DFT results

## rhombohedral LaWN3
r2SCAN results
incompressibility: 182 GPa

## TaV (Pm-3m)
r²SCAN+rVV10 results
incompressibility: 172 GPa